Calculations on the gas-phase reaction IrCp(CO)(NCMe) → IrCp(CO) + MeCN (NCMe: acetonitrile) with PBE0-D3(BJ) yield an interatomic distance from iridium to the nitrogen atom of the leaving ligand in the reactant of 1.947 angstrom, a total WMBO to the leaving ligand of 0.60, a relaxed force constant of the cleaved bond, before cleavage of 267 N/m, a Bader charge of the leaving ligand in the reactant of -0.05 e and an electronic dissociation energy to frozen fragments of 187 kJ/mol.

With PBE0-D3(BJ), we obtain for the gas-phase reaction Ir(iPr-amd)(cod) → Ir(cod) + iPr-amd (cod: 1,5-cyclooctadiene, iPr-amd: N,N'-diisopropylacetamidinato) an interatomic distance from iridium to the nitrogen atom of the leaving ligand in the reactant of 2.084 angstrom, a total WMBO to the leaving ligand of 0.87, a Bader charge of the leaving ligand in the reactant of -0.44 e and an electronic dissociation energy to frozen fragments of 526 kJ/mol.